When Al2NbO6Sr (space group P-3m1) is calculated with MACE-MPA-0 (machine-learned potential), the formation enthalpy is -2.8 eV/atom.
When VMoI6 (space group P-31m) is calculated with RPBE (remark: doubtful: it includes the strain energy of another functional's geometry), the formation enthalpy is -0.4 eV/atom.